First-principles data

crystal  system  functional  remark  result
Ga_Si near the SiO₂/Al₀.₂₅Ga₀.₇₅N heterointerface on the polar faces  d = 2.3 Å into a-SiO₂ from the metal-polar (0001) Al₀.₂₅Ga₀.₇₅N interface (#1), 4 O nearest neighbours  TASK  one site in one model; one charge is only metastable; includes a wider rearrangement of the stack; the same calculation in HSE06 missed its lab check  thermodynamic charge-state transition energy (0/-1) from the valence band top of Al₀.₂₅Ga₀.₇₅N -0.31 eV
Al_Si near the Si₃N₄/Al₀.₂₅Ga₀.₇₅N heterointerface on the polar faces  d = 1.7 Å into a-Si₃N₄ from the metal-polar (0001) Al₀.₂₅Ga₀.₇₅N interface (#1), 4 N nearest neighbours  HISS  one site in one model; the glass itself may hold the carrier; involves a charge at which the stack's own anions bond to each other; the same calculation in HSE06 missed its lab check  thermodynamic charge-state transition energy (+1/0) from the valence band top of Al₀.₂₅Ga₀.₇₅N 0.87 eV
interface-adjacent H interstitial in the Al₂O₃/Al₀.₂₅Ga₀.₇₅N(0001) heterostructure  5.0 Å into the Al0.25Ga0.75N from interface 2, the N face, (000-1), of Al0.25Ga0.75N against Al2O3, bonded to 1 N at charge +1, bonded to 2 Al + 1 Ga at charge -1  r2SCAN  one site in one model; one charge is only metastable; the same calculation in HSE06 missed its lab check  thermodynamic charge-state transition energy (+1/0) from the valence band top of Al₀.₂₅Ga₀.₇₅N 3.70 eV